Computed values

compound; case; theory; result
yavapaiite-type SnBaP2O8; +2.4% strain along the [001] axis, no transverse cell relaxation; r2SCAN+D3(BJ)-ATM; "strain-induced change in total energy 3.322 meV per atom; σ_uniaxial (tensile > 0) 3.090 GPa"
B1 ScN; +3% (111) biaxial strain, out-of-plane dimension fixed; PET-MAD-S 1.6 (machine-learned potential); frequency of the lowest Γ-point optical mode (negative values denote imaginary frequencies) 303.9 cm-1